First-principles data

K3B6O10Br in R3m; r2SCAN meta-GGA; E_f: -2.5 eV per atom
orthorhombic SnSe in Pmmn, orthorhombic; r2SCAN meta-GGA; E_f: -0.4 eV per atom [experiment: SnSe (Pnma): formation enthalpy -86.4 kJ/mol, or -0.448 eV/atom]
monoclinic ordered CoTe0.5Se1.5 in Pc, monoclinic; r2SCAN meta-GGA; E_f: -0.3 eV per atom
SrZnOS in P63mc; r2SCAN meta-GGA; E_f: -2.1 eV per atom